DD-PBE0 on HSE06 geometries gives Li on Ga's site next to a vacancy of O in β-Ga2O3 (space group C2/m) (charge +1, spin 1/2, on the Ga site with 4 O at a mean 1.84 Å and the O site with 3 Ga at a mean 1.91 Å, about C1 symmetry, nucleus: Ga with 4 O at 1.83 to 1.89 Å, 1.89 Å from the atom with the most spin) (remark: the isotropic part lacks core polarization) a Fermi contact term for ⁶⁹Ga of -75.7 MHz and a b(⁶⁹Ga) (axial hf term, A∥ = a + 2b) of 1.37 MHz. r2SCAN on HSE06 geometries gives the Mn-Sc pair (MnGa–ScGa) in GaN (gallium(III) nitride) (charge +2, spin 1, about Cs symmetry, nucleus: Ga with 4 N at 1.92 to 2.08 Å, 3.19 Å from the atom with the most spin) (remark: the isotropic part lacks core polarization; in a test radical the isotropic part was over 25% off the all-electron value) a Fermi contact term for ⁶⁹Ga of 25.2 MHz and a b(⁶⁹Ga) (axial hf term, A∥ = a + 2b) of 2.07 MHz. r2SCAN on HSE06 geometries gives the N-S pair (NAs–SAs) in GaAs (gallium(III) arsenide) (charge 0, spin 1/2, about Cs symmetry, nucleus: Ga with 1 S at 2.42 Å and 3 As at 2.44 to 2.45 Å, 4.46 Å from the atom with the most spin) (remark: this charge is never the stable one; probably depends on the cell's size; rough, as it's sensitive to the k-mesh; the isotropic part lacks core polarization; in a test radical the isotropic part was over 25% off the all-electron value) a Fermi contact term for ⁶⁹Ga of 182 MHz and a b(⁶⁹Ga) (axial hf term, A∥ = a + 2b) of 5.55 MHz. HSE06 predicts that substitutional W on the Ga site (WGa) in InGaZnO4 (indium gallium zinc oxide) (space group P2/m) (Ga and Zn ordered in rows, charge +1, spin 1, about Cs symmetry, nucleus: Ga with 4 O at 1.88 to 1.90 Å, 3.19 Å from the atom with the most spin) (remark: the isotropic part lacks core polarization) has a Fermi contact term for ⁶⁹Ga of 117 MHz and a b(⁶⁹Ga) (axial hf term, A∥ = a + 2b) of 2.13 MHz. DD-PBE0 on HSE06 geometries predicts that the Au-Ga pair (AuSi–GaSi) in Si (elemental silicon) (charge +1, spin 1/2, about Cs symmetry, nucleus: Ga with 3 Si at 2.39 to 2.40 Å and 1 Au at 2.64 Å, part of the defect, 4.08 Å from the atom with the most spin) (remark: the isotropic part lacks core polarization) has a Fermi contact term for ⁶⁹Ga of -24.5 MHz and a b(⁶⁹Ga) (axial hf term, A∥ = a + 2b) of 5.99 MHz. r2SCAN on HSE06 geometries gives the Ga-N pair (GaHf–NO) in HfZrO4 (hafnium zirconate) (space group Pc) (polar orthorhombic phase, Hf and Zr in alternate (001) planes, charge -1, spin 1/2, on the O site with 2 Hf and 1 Zr at a mean 2.11 Å, about C1 symmetry, nucleus: Ga with 1 N at 1.95 Å and 5 O at 2.00 to 2.15 Å, part of the defect, 1.95 Å from the atom with the most spin) (remark: this charge is never the stable one; the isotropic part lacks core polarization; in a test radical the isotropic part was over 25% off the all-electron value) a Fermi contact term for ⁶⁹Ga of -176 MHz and a b(⁶⁹Ga) (axial hf term, A∥ = a + 2b) of 2.76 MHz. PBEsol on HSE06 geometries gives the Cl-Ga pair (ClO–GaAl) in sapphire (aluminium oxide) (charge 0, spin 1/2, about C1 symmetry, nucleus: Ga with 3 O at 1.90 to 2.03 Å and 1 Cl at 2.43 Å, part of the defect and with the most spin) (remark: this charge is never the stable one; the isotropic part lacks core polarization) a Fermi contact term for ⁶⁹Ga of 7799 MHz and a b(⁶⁹Ga) (axial hf term, A∥ = a + 2b) of 4.18 MHz. r2SCAN on HSE06 geometries gives the Cd-H pair (Cd(Ga)–H(i)) in GaP (gallium(III) phosphide) (charge -1, spin 1/2, about C3v symmetry, nucleus: Ga with 4 P at 2.34 to 2.36 Å, 4.89 Å from the atom with the most spin, mean of 3 alike) (remark: this charge is never the stable one; the isotropic part lacks core polarization; in a test radical the isotropic part was over 25% off the all-electron value) a Fermi contact term for ⁶⁹Ga of 37.5 MHz and a b(⁶⁹Ga) (axial hf term, A∥ = a + 2b) of 1.07 MHz. r2SCAN on HSE06 geometries gives the Ga-O pair (Ga(Si)–O(i)) in 4H-carborundum (4H polytype, charge 0, spin 1/2, on the quasi-cubic site of Si, about Cs symmetry, nucleus: Ga with 3 C at 1.94 to 1.96 Å and 1 O at 2.01 Å, part of the defect, 2.45 Å from the atom with the most spin) (remark: rough, as it's sensitive to the k-mesh; the isotropic part lacks core polarization; in a test radical the isotropic part was over 25% off the all-electron value) a Fermi contact term for ⁶⁹Ga of -34.1 MHz and a b(⁶⁹Ga) (axial hf term, A∥ = a + 2b) of 4.87 MHz.